{"compound": "the aqueous cleavage of the Si-O bond of Si(OH)3-OH by F⁻", "system": "2 further explicit waters, etchant at 1 mol/L, associative path", "method": "ωB97M-V/SMD//B3LYP-D4", "remark": "this method missed its lab check", "electronic energy change on forming the reactant complex from the isolated reactants [kJ mol⁻¹]": -68.2, "electronic energy ΔE of the first TS (formation of the silicon-fluorine bond) with the isolated reactants as zero [kJ mol⁻¹]": -41.3, "ΔE_elec of the intermediate (adduct) vs. separated reactants [kJ mol⁻¹]": -58.4, "electronic energy of the second transition state (Si–O bond breaking with hydrogen transfer) with respect to the isolated reactants [kJ mol⁻¹]": -0.5, "E_elec(PC) rel. to isolated reactants [kJ mol⁻¹]": -44.6}
{"compound": "the aqueous oxidation of the Si-Si bond of Si(SiH3)2(OH)-SiH3 (a cluster model of silicon) by H2O2", "system": "4 further explicit waters, etchant at 1 mol/L, multistep oxidation", "method": "ωB97M-V/SMD//B3LYP-D4", "remark": "this method missed its lab check", "electronic energy change on forming the reactant complex from the isolated reactants [kJ mol⁻¹]": -31.1, "TS1 electronic energy relative to infinitely separated reactants (Si-O bond forming, H transferring) [kJ mol⁻¹]": 20.1, "ΔE_elec of the intermediate (adduct) vs. separated reactants [kJ mol⁻¹]": 18.3, "TS2 electronic energy relative to the reactant asymptote, concerted Si-O formation, Si-Si and O-O cleavage with H transfer [kJ mol⁻¹]": 32.7, "E_elec(PC) rel. to isolated reactants [kJ mol⁻¹]": -560.6}
{"compound": "the aqueous cleavage of the Si-Cl bond of Si(SiH3)3-Cl (a cluster model of silicon after a halogen's etch) by acid hydrolysis with H3O⁺", "system": "1 further explicit water, etchant at 1 mol/L, direct path with no adduct", "method": "ωB97M-V/SMD//B3LYP-D4", "remark": "this method missed its lab check; with so few waters the separated reactants lie too high, so the etchant seems too reactive", "electronic energy change on forming the reactant complex from the isolated reactants [kJ mol⁻¹]": -11.4}
{"compound": "Si–N bond cleavage by aqueous HF2⁻ in the silicon nitride cluster model SiF3-N(SiH3)2", "system": "4 additional explicit water molecules, 1 M etchant, associative mechanism", "method": "ωB97M-V/SMD//B3LYP-D4", "remark": "this method missed its lab check", "electronic energy change on forming the reactant complex from the isolated reactants [kJ mol⁻¹]": -30.7, "electronic energy ΔE of the first TS (formation of the silicon-fluorine bond) with the isolated reactants as zero [kJ mol⁻¹]": -33.1, "relative electronic energy of the first intermediate (adduct, separated reactants = 0) [kJ mol⁻¹]": -92.9, "ΔE_el of the second saddle point vs. separated reactants, Si-F forms and H transfer [kJ mol⁻¹]": -67.0, "relative electronic energy of the second intermediate (adduct, separated reactants set to zero) [kJ mol⁻¹]": -98.7, "E_rel of TS3 (2 H transfers, electronic energy, zero at isolated reactants) [kJ mol⁻¹]": -83.4}
{"compound": "cleavage of the Si–N bond of the silicon nitride cluster model Si(NH2)2(OH)-NHSiH3 by HF in aqueous solution", "system": "+1 explicit H2O, [etchant] = 1 M, associative route", "method": "ωB97M-V/SMD//B3LYP-D4", "remark": "this method missed its lab check", "electronic energy change on forming the reactant complex from the isolated reactants [kJ mol⁻¹]": -48.7, "electronic energy ΔE of the first TS (formation of the silicon-fluorine bond) with the isolated reactants as zero [kJ mol⁻¹]": -44.3, "relative electronic energy of the first intermediate (adduct, separated reactants = 0) [kJ mol⁻¹]": -116.3, "second-step (2 H transfers) transition-state electronic energy relative to the reactants at infinite separation [kJ mol⁻¹]": -38.2, "relative electronic energy of the second intermediate (adduct, separated reactants set to zero) [kJ mol⁻¹]": -66.1, "electronic energy change from the separated reactants to transition state 3 (Si-N bond dissociation) [kJ mol⁻¹]": -49.2}
{"compound": "Si-H bond oxidation of SiH3-H by H2O2 together with F⁻ in water", "system": "multi-step oxidation pathway, 3 extra explicit waters, 1 mol L⁻¹ pre-associated etchant", "method": "ωB97M-V/SMD//B3LYP-D4", "remark": "this method missed its lab check", "electronic energy change on forming the reactant complex from the isolated reactants [kJ mol⁻¹]": -10.9, "electronic energy of TS1 (Si–O bond formation and 2 H transfers) relative to the separated reactants [kJ mol⁻¹]": 39.2, "ΔE_elec of the intermediate (adduct) vs. separated reactants [kJ mol⁻¹]": 33.3, "ΔE_TS2 vs. isolated reactants, H-O formation + Si-H scission + O-O scission + H transfer [kJ mol⁻¹]": 91.7, "E_elec(PC) rel. to isolated reactants [kJ mol⁻¹]": -450.9}
{"compound": "the aqueous oxidation of the Si-Si bond of SiH2-SiH2 in the ring SiH2(SiH2)5 (a cluster model of amorphous silicon) by peracetic acid", "system": "3 further explicit waters, etchant at 1 mol/L, one-step oxidation", "method": "ωB97M-V/SMD//B3LYP-D4", "remark": "this method missed its lab check", "electronic energy change on forming the reactant complex from the isolated reactants [kJ mol⁻¹]": -30.7, "electronic energy of the transition state relative to the separated reactants (2 Si-O bonds form, Si-Si breaks, O-O breaks and 4 H transfers) [kJ/mol]": 66.2, "E_elec(PC) rel. to isolated reactants [kJ mol⁻¹]": -520.2}
{"compound": "aqueous cleavage of the Ge-Ge bond of Ge(OGeH3)3-GeH3 (a cluster model of germanium under its native oxide) by HF", "system": "3 additional explicit water molecules, 1 M etchant, associative mechanism", "method": "ωB97M-V/SMD//B3LYP-D4", "remark": "this method missed its lab check", "electronic energy change on forming the reactant complex from the isolated reactants [kJ mol⁻¹]": -38.9, "electronic energy of TS1 (Ge–F bond formation and 2 H transfers) relative to the separated reactants [kJ mol⁻¹]": -8.9, "relative electronic energy of the first intermediate (adduct, separated reactants = 0) [kJ mol⁻¹]": -20.0, "ΔE‡_elec (separated reactants → TS2, Ge–Ge bond rupture) [kJ mol⁻¹]": 96.1, "ΔE_el(separated reactants → IM2, bond broken and new group on the central atom) [kJ mol⁻¹]": 83.0, "E_rel of TS3 (2 H transfers, electronic energy, zero at isolated reactants) [kJ mol⁻¹]": 90.9}
{"compound": "the aqueous cleavage of the Ge-Si bond of GeH2(SiH3)-SiH3 (a cluster model of SiGe) by F⁻", "system": "6 further explicit waters, etchant at 1 mol/L, direct path with no adduct", "method": "ωB97M-V/SMD//B3LYP-D4", "remark": "this method missed its lab check", "electronic energy change on forming the reactant complex from the isolated reactants [kJ mol⁻¹]": -25.8, "electronic energy of the first intermediate relative to the separated reactants (with the bond broken and a new group on the center) [kJ/mol]": 110.1, "ΔE_el(separated reactants → IM2, bond broken and new group on the central atom) [kJ mol⁻¹]": 107.2, "TS3 electronic energy (H transfer, vs. free reactants) [kJ mol⁻¹]": 121.8, "E_elec(PC) rel. to isolated reactants [kJ mol⁻¹]": 0.4}
{"compound": "breaking of the germanium–germanium bond in Ge(GeH3)3-GeH3 (a molecular model of germanium) by the OH⁻ anion with the N(CH3)4⁺ cation in water", "system": "direct mechanism with no adduct intermediate, 3 additional explicit waters, preformed etchant complex at 1 mol/L", "method": "ωB97M-V/SMD//B3LYP-D4", "remark": "this method missed its lab check", "electronic energy change on forming the reactant complex from the isolated reactants [kJ mol⁻¹]": -33.5, "electronic energy ΔE of the intermediate (scissile bond broken, incoming group attached to the center) with respect to the free reactants [kJ mol⁻¹]": 19.9, "E_el(TS2, H transfer) − E_el(separated reactants) [kJ mol⁻¹]": 57.8, "E_elec(PC) rel. to isolated reactants [kJ mol⁻¹]": -8.9}
{"compound": "the aqueous cleavage of the In-O bond of In(OH)2(H2O)-OZn(OH)(H2O)2 (a cluster model of an oxide of In, Ga, Zn or Sn, such as IGZO or ITO) by H2O2 (keeping its O-O bond)", "system": "3 further explicit waters, etchant at 1 mol/L, a path on which the metal first binds the new group", "method": "ωB97M-V/SMD//B3LYP-D4", "remark": "this method missed its lab check; includes the metal's uptake of water; the metal may hold too few waters; forms with a further bridge, which can be much lower, were left out", "electronic energy change on forming the reactant complex from the isolated reactants [kJ mol⁻¹]": -83.6, "electronic energy change from the separated reactants to transition state 3 (In-O bond dissociation) [kJ mol⁻¹]": -49.7}
{"compound": "the aqueous oxidation of the Si-H bond of Si(SiH3)3-H (a cluster model of silicon) by H2O2", "system": "no further explicit waters, etchant at 1 mol/L, one-step oxidation", "method": "ωB97M-V/SMD//B3LYP-D4", "remark": "this method missed its lab check", "electronic energy change on forming the reactant complex from the isolated reactants [kJ mol⁻¹]": -13.9, "E_elec(PC) rel. to isolated reactants [kJ mol⁻¹]": -428.5}
{"compound": "the aqueous cleavage of the Si-O bond of Si(CF3)(OH)2-OSiH3 (a cluster model of a low-k film or a silane's monolayer) by HF with H3O⁺", "system": "3 further explicit waters, etchant at 1 mol/L, its parts already together, associative path", "method": "ωB97M-V/SMD//B3LYP-D4", "remark": "this method missed its lab check", "electronic energy change on forming the reactant complex from the isolated reactants [kJ mol⁻¹]": -42.9, "TS1 electronic energy relative to infinitely separated reactants (Si-F bond forming, H transferring) [kJ mol⁻¹]": -34.2, "relative electronic energy of the first intermediate (adduct, separated reactants = 0) [kJ mol⁻¹]": -64.2, "E_el(TS2, H transfer) − E_el(separated reactants) [kJ mol⁻¹]": -49.6, "relative electronic energy of the second intermediate (adduct, separated reactants set to zero) [kJ mol⁻¹]": -55.8, "electronic energy change from the separated reactants to transition state 3 (Si-O bond dissociation) [kJ mol⁻¹]": -47.8}
{"compound": "the aqueous cleavage of the Si-O bond of Si(OSiH3)F2-OSiH3 (a cluster model of SiO2) by acid hydrolysis with H3O⁺", "system": "no further explicit waters, etchant at 1 mol/L, associative path", "method": "ωB97M-V/SMD//B3LYP-D4", "remark": "this method missed its lab check; a structure keeps a stray imaginary mode; with so few waters the separated reactants lie too high, so the etchant seems too reactive", "electronic energy change on forming the reactant complex from the isolated reactants [kJ mol⁻¹]": -12.7}
{"compound": "the aqueous cleavage of the Si-H bond of Si(OH)3-H by water (helped by NH3)", "system": "3 further explicit waters, etchant at 1 mol/L, associative path", "method": "ωB97M-V/SMD//B3LYP-D4", "remark": "this method missed its lab check", "electronic energy change on forming the reactant complex from the isolated reactants [kJ mol⁻¹]": -46.3, "TS1 electronic energy relative to infinitely separated reactants (Si-O bond forming, H transferring) [kJ mol⁻¹]": -6.2, "relative electronic energy of the first intermediate (adduct, separated reactants = 0) [kJ mol⁻¹]": -36.2, "electronic energy ΔE of the second TS (rupture of the Si–H bond) measured from the separated reactants [kJ mol⁻¹]": 15.4, "ΔE_el(separated reactants → IM2, bond broken and new group on the central atom) [kJ mol⁻¹]": -17.5, "TS3 electronic energy (H transfer, vs. free reactants) [kJ mol⁻¹]": -9.3}
{"compound": "Ti-O bond breaking by HF2⁻(aq) in TiO2 modeled as a TiF3-OTi(OH)3 cluster", "system": "3 additional explicit water molecules, 1 M etchant, pathway in which the metal first binds the incoming group", "method": "ωB97M-V/SMD//B3LYP-D4", "remark": "this method missed its lab check; includes the metal's uptake of water; the metal may hold too few waters; forms with a further bridge, which can be much lower, were left out", "electronic energy change on forming the reactant complex from the isolated reactants [kJ mol⁻¹]": -121.9, "TS1 electronic energy relative to infinitely separated reactants (Ti-F bond forming, H transferring) [kJ mol⁻¹]": -104.2, "ΔE_el(INT1, bond intact, new non-aqua ligand on the metal) vs. separated reactants [kJ mol⁻¹]": -169.3, "relative electronic energy of intermediate 2 with the bond uncleaved and a new ligand other than water at the metal center (separated reactants = 0) [kJ mol⁻¹]": -190.0}
{"compound": "Al-P bond breaking by OH⁻(aq) in AlP modeled as an Al(OH)2(H2O)-PH2 cluster", "system": "3 additional explicit water molecules, 1 M etchant, hydrolysis", "method": "ωB97M-V/SMD//B3LYP-D4", "remark": "this method missed its lab check; includes the metal's uptake of water; the metal may hold too few waters", "electronic energy change on forming the reactant complex from the isolated reactants [kJ mol⁻¹]": -144.7, "electronic energy of the first transition state relative to the separated reactants (Al-P breaks) [kJ/mol]": -105.8, "electronic energy of the intermediate relative to the separated reactants (with the bond broken and no new group other than water on the metal) [kJ/mol]": -119.7, "E_el(TS2, H transfer) − E_el(separated reactants) [kJ mol⁻¹]": -120.1, "E_elec(PC) rel. to isolated reactants [kJ mol⁻¹]": -203.8}
{"compound": "oxidation of the Ge–Si bond in SiGe (modeled by the cluster Ge(SiH3)3-SiH3) by H2O2 combined with HF in aqueous solution", "system": "multi-step oxidation pathway, 3 extra explicit waters, 1 mol L⁻¹ pre-associated etchant", "method": "ωB97M-V/SMD//B3LYP-D4", "remark": "this method missed its lab check", "electronic energy change on forming the reactant complex from the isolated reactants [kJ mol⁻¹]": -21.3, "electronic energy of TS1 (Si–O bond formation and 2 H transfers) relative to the separated reactants [kJ mol⁻¹]": 54.3, "ΔE_elec(IM), bond not yet cleaved, referenced to separated reactants [kJ mol⁻¹]": 52.5, "electronic energy of the second transition state relative to the separated reactants (Ge-O forms, Ge-Si breaks, O-O breaks and 2 H transfers) [kJ/mol]": 69.9, "E_elec(PC) rel. to isolated reactants [kJ mol⁻¹]": -437.5}
{"compound": "NH3-assisted hydrolysis of the Si–N bond in the silicon nitride cluster model Si(NH2)(OH)2-NHSiH3 in aqueous solution", "system": "3 additional explicit water molecules, 1 M etchant, associative mechanism", "method": "ωB97M-V/SMD//B3LYP-D4", "remark": "this method missed its lab check", "electronic energy change on forming the reactant complex from the isolated reactants [kJ mol⁻¹]": -47.0, "TS1 electronic energy relative to infinitely separated reactants (Si-O bond forming, H transferring) [kJ mol⁻¹]": -12.6, "relative electronic energy of the first intermediate (adduct, separated reactants = 0) [kJ mol⁻¹]": -49.6, "E_el(TS2, H transfer) − E_el(separated reactants) [kJ mol⁻¹]": -48.4, "relative electronic energy of the second intermediate (adduct, separated reactants set to zero) [kJ mol⁻¹]": -74.2, "TS3 electronic energy (H transfer, vs. free reactants) [kJ mol⁻¹]": -24.8}
{"compound": "splitting of Si(OH)3-Si(GeH3)3 (a cluster standing in for SiGe) at its Si-Si bond by HF in water", "system": "3 additional explicit water molecules, 1 M etchant, associative mechanism", "method": "ωB97M-V/SMD//B3LYP-D4", "remark": "this method missed its lab check", "electronic energy change on forming the reactant complex from the isolated reactants [kJ mol⁻¹]": -42.4, "TS1 electronic energy relative to infinitely separated reactants (Si-F bond forming, H transferring) [kJ mol⁻¹]": -14.5, "relative electronic energy of the first intermediate (adduct, separated reactants = 0) [kJ mol⁻¹]": -33.8, "ΔE‡_elec (separated reactants → TS2, Si–Si bond rupture) [kJ mol⁻¹]": -9.0, "ΔE_el(separated reactants → IM2, bond broken and new group on the central atom) [kJ mol⁻¹]": -25.1, "E_rel of TS3 (3 H transfers, electronic energy, zero at isolated reactants) [kJ mol⁻¹]": -3.1}
{"compound": "aqueous cleavage of the Si-O bond of Si(CH3)2-O in the ring Si(CH3)2O(SiH2O) (a cluster model of a low-k organosilicate) by acid hydrolysis with H3O⁺", "system": "3 additional explicit water molecules, 1 M etchant, associative mechanism", "method": "ωB97M-V/SMD//B3LYP-D4", "remark": "this method missed its lab check; probably too high, as the hydronium must stay beside the bond", "electronic energy change on forming the reactant complex from the isolated reactants [kJ mol⁻¹]": -29.8, "electronic energy ΔE of the first TS (formation of the silicon-oxygen bond) with the isolated reactants as zero [kJ mol⁻¹]": -15.2, "ΔE_elec of the intermediate (adduct) vs. separated reactants [kJ mol⁻¹]": -18.8, "electronic energy of the second transition state (Si–O bond breaking with hydrogen transfer) with respect to the isolated reactants [kJ mol⁻¹]": -12.6, "E_elec(PC) rel. to isolated reactants [kJ mol⁻¹]": -124.4}
{"compound": "reaction of the F⁻ anion with Zr(OH)F2–OZr(OH)3 (model compound for ZrO2) that cleaves the Zr–O linkage in water", "system": "3 additional explicit water molecules, 1 M etchant, pathway in which the metal first binds the incoming group", "method": "ωB97M-V/SMD//B3LYP-D4", "remark": "this method missed its lab check; includes the metal's uptake of water; the metal may hold too few waters; forms with a further bridge, which can be much lower, were left out", "electronic energy change on forming the reactant complex from the isolated reactants [kJ mol⁻¹]": -155.2, "TS1 electronic energy relative to infinitely separated reactants (Zr-F bond forming, H transferring) [kJ mol⁻¹]": -116.8, "ΔE_el(INT1, bond intact, new non-aqua ligand on the metal) vs. separated reactants [kJ mol⁻¹]": -202.2, "E_el(TS2, H transfer) − E_el(separated reactants) [kJ mol⁻¹]": -147.3, "relative electronic energy of intermediate 2 with the bond uncleaved and a new ligand other than water at the metal center (separated reactants = 0) [kJ mol⁻¹]": -206.1, "electronic energy change from the separated reactants to transition state 3 (Zr-O bond dissociation) [kJ mol⁻¹]": -150.4}
{"compound": "aqueous-phase reaction of two molecules of HF with the low-k SiCOH model cluster Si(CH3)2(OH)–OSiH3 that breaks the Si–O bond", "system": "explicit solvation by 3 extra waters, 1 molar etchant in preassociated form, associative channel", "method": "ωB97M-V/SMD//B3LYP-D4", "remark": "this method missed its lab check", "electronic energy change on forming the reactant complex from the isolated reactants [kJ mol⁻¹]": -32.8, "electronic energy of TS1 (Si–F bond formation and 4 H transfers) relative to the separated reactants [kJ mol⁻¹]": 16.0, "ΔE_elec of the intermediate (adduct) vs. separated reactants [kJ mol⁻¹]": -12.3, "electronic energy of the second transition state (Si–O bond breaking with 2 hydrogen transfers) with respect to the isolated reactants [kJ mol⁻¹]": 7.3, "E_elec(PC) rel. to isolated reactants [kJ mol⁻¹]": -39.8}